First-principles data

BaBiO2Br (I4mm), +2% uniaxial strain along [110], other dimensions held
functional: PBEsol+D3(BJ)
calculated min. direct gap: 1.866 eV

V$_{2}$CO (P4/mmm), fixed V$_{2}$CN cell
functional: GGA-PBE
calculated bandgap: 0.00 eV

silicon-XII
functional: HSE
calculated min. direct gap: 1.516 eV
experimental value: Si (Fd-3m): smallest direct gap = 3.4 eV (298 K, at Γ)

TaVN$_{2}$ (Pmm2), uniaxial [100] strain of -3%
functional: GGA-PBEsol
N(E) within ~0.2 eV of E$_{F}$: 0.121 states/eV per atom